[hybrid DFT (HSE06)] Sr2AuGa4Ge3 (P-4m2), neutral Sr interstitial, 40-atom cell: density of states within about 0.4 eV of the Fermi energy = 0.259 states/eV per atom
[r2SCAN+rVV10] ordered MoS1.75Te0.25 (P3m1, no. 156), Re_Mo center (site 4 of 4), 1 out of 12: substitution energy = 1.37 eV
[BLYP] Hf6O (R-3, no. 148), Zr_Hf center, 1 out of 24 (remark: doubtful: it includes the strain energy of another functional's geometry): substitution energy = 0.00 eV
[DFT (LDA)] NiB (I41/amd, no. 141), (110) facet, 6.2 Å thick (remark: doubtful: it includes the strain energy of another functional's geometry): specific surface energy = 1.97 J m⁻²
[SOGGA] Sc3AsS2 (P-3m1, no. 164): density of states within about 0.4 eV of the Fermi energy = 0.410 states/eV per atom
[PET-OMat-S (machine-learned potential)] NbVCo2 (P4/mmm): min. optical phonon freq. at Γ (imag. as negative) = 129.8 cm^-1
[r2SCAN+rVV10] Pt5Co (Cmmm, no. 65), (010) facet, 11.6 Å thick (remark: doubtful: it includes the strain energy of another functional's geometry): specific surface energy = 2.33 J m⁻²
[r2SCAN+rVV10] NiCu2Co2 (C2/m, no. 12): density of states within about 0.4 eV of the Fermi energy = 0.719 states/eV per atom, spin polarization ratio near the Fermi energy = -61.17 %, largest atomic spin magnetic moment = 1.980 Bohr magnetons, mixing energy relative to Co4Ni and Cu4Ni in the I4/m structure = 96.21 meV/atom
[r2SCAN+D3(BJ)-ATM] YZn2Ga2 (I4/mmm), (100) surface, 6.1 Å film: E_vac − E_F = 4.32 eV
[hybrid DFT (HSE06)] AlNbO4 (I41md): theoretical minimum direct band gap = 3.758 eV
[GAM] InKSbH (R3m, no. 160), neutral V_Sb center, cell size N_atoms = 52 (remark: doubtful): net spin magnetisation per cell = 0.496 Bohr magnetons, largest atomic spin magnetic moment = 0.042 Bohr magnetons
[TASK] CsPS3 (Immm, no. 71), neutral V_Cs center, cell size N_atoms = 40: theoretical largest eigenvalue gap in the neighborhood of the Fermi level = 2.851 eV, theoretical HOMO-LUMO gap = 0.000 eV
[DFT (LDA)] Ti5B2Se (I4/mcm): density of states within about 0.4 eV of the Fermi energy = 1.064 states/eV per atom
[hybrid DFT (HSE06)] Ge5Se6 (C2/m, no. 12), S_Se center (site 1 of 2), 16.7% S-doped: density of states within about 0.4 eV of the Fermi energy = 0.325 states/eV per atom
[hybrid DFT (HSE06)] PtBi2NiO6 (R3, no. 146), neutral V_O center (2-fold site), cell size N_atoms = 30: theoretical largest eigenvalue gap in the neighborhood of the Fermi level = 2.263 eV, theoretical HOMO-LUMO gap = 2.263 eV, net spin magnetisation per cell = 6 Bohr magnetons, largest atomic spin magnetic moment = 1.729 Bohr magnetons
[DFT (PBEsol)] Hf5Zn3 (P4/mmm), (110) surface, 9.0 Å film: E_vac − E_F = 4.24 eV